formula & space group & functional & result \\
\hline
HgSbAs & P3m1 & r2SCAN+D3(BJ) & mean density of states in a window of roughly ±0.2 eV centred on E$_F$ 0.276 states/eV per atom; energy per atom referenced to the R3m structure -10.79 meV/atom \\
IrSn4 & Ccce & PBEsol & mean density of states in a window of roughly ±0.2 eV centred on E$_F$ 0.394 states/eV per atom \\
KNp$_2$Se$_6$ & Immm, #71 & r2SCAN & mean density of states in a window of roughly ±0.2 eV centred on E$_F$ 0.479 states/eV per atom; spin polarization near E$_F$ 99.88 %; maximum site-projected spin moment 3.417 μ_B \\
Ti$_5$Pt$_4$Au & P4/mmm, #123 & LDA (VWN) & mean density of states in a window of roughly ±0.2 eV centred on E$_F$ 1.136 states/eV per atom \\